{"formula": "a-InGaZnO4 model prepared by cooling at 3 K/ps", "case": "Ga atom (bonded to 4 O at 1.80 to 1.90 Å) (the lower in coupling of 2 such), melt-quench model no. 1, without defects", "xc": "HSE06 on r2SCAN geometries", "remark": "such values missed their lab check; a learned potential made the glass", "quadrupole coupling C_Q of ⁷¹Ga [MHz]": 14.3}